* otherwise H-covered Si(001)-2×1, band of the Si-Cl stretch of Cl bonded to Si (the lower in wavenumber of 2 such; 2 modes per cell) at the reacting site after the step SiH2Cl2(g) → SiH2Cl* + Cl* (at the two atoms of one dimer (bare Si and bare C)), 2.4 nm² cell: rev-vdW-DF2 (remark: the product may have lower forms; less sure, as it couples to atoms that were held) ω_harm (intensity-weighted mean) 498 cm-1
* α-quartz SiO2 [P3221], interstitial B, charge +3, C2 symmetry, local vibrational mode: the highest of 4, in a phonon gap: HSE06 at r2SCAN's lattice (remark: its lab check passed, but had no case like this) harmonic wavenumber ν̃ 1003 cm-1
* hydroxylated monoclinic HfO2(-111), with 2.3 terminal OH and 2.3 bridging OH per nm², band of the umbrella of CH3 bonded to C (one mode per cell) at the reacting site after the step OH* + EtSH → SEt* + H2O, 1.3 nm² cell: r2SCAN+rVV10 (remark: such values missed their lab check in r2SCAN+rVV10; the product may have lower forms) band position (harmonic approximation) 1371 cm-1
* β-Si3N4(0001) with 6.0 NH2 and 6.0 NH per nm², band of the antisymmetric deformation of CH3 bonded to O (mixed with the antisymmetric deformation of CH3 bonded to C; 2 modes per cell) at the reacting site after the step N-H* + Hf(MeCp)2Me(OMe) → N-Hf(MeCp)2(OMe)* + CH4, 1.5 nm² cell: rev-vdW-DF2 (remark: such values missed their lab check in r2SCAN+rVV10; the product may have lower forms) ω_harm (intensity-weighted mean) 1439 cm-1
* clean AlN(10-10), band of the N-N stretch of NH bonded to Al and N (mixed with the skeletal bend at Al bonded to four N; one mode per cell) at the reacting site after the step N2H4(g) → N2H3* + H* (at two bonded surface atoms (bare Al and bare N)), 1.2 nm² cell: DFT-PBEsol (remark: the product may have lower forms) band position (harmonic approximation) 954 cm-1
* 4H-SiC [P63mc], C on Si's site next to Mg on Si's site, 4H polytype, charge 0, C1 but nearly Cs symmetry, local vibrational mode: the 3rd highest of 4, mostly of atoms other than the defect's C, in a phonon gap: DFT-r2SCAN (remark: its lab check passed, but had no case like this; the ground state's spin is unsure) harmonic wavenumber ν̃ 681 cm-1
* wurtzite GaN, Be_Ga-O_N pair, charge 0, C3v symmetry, local vibrational mode: the highest of 4, 2-fold degenerate: DFT-r2SCAN (remark: may lie within the host's longitudinal optical band) harmonic wavenumber ν̃ 755 cm-1, ω_harm (reduced displacement set for functional comparison) 757 cm-1
* hydroxylated α-Al2O3(0001), with 15.3 bridging OH per nm², band of the Mo-O stretch of O bonded to Al and Mo (one mode per cell) at the reacting site before the step O-MoF5* + H2O → O-MoF4(OH)* + HF (earlier: MoF6 binds at O-H and loses F as HF), 1.4 nm² cell: r2SCAN+rVV10 (remark: such values missed their lab check in r2SCAN+rVV10) band position (harmonic approximation) 867 cm-1, harmonic wavenumber ν̃ of the deuterated analogue (D instead of H) 867 cm-1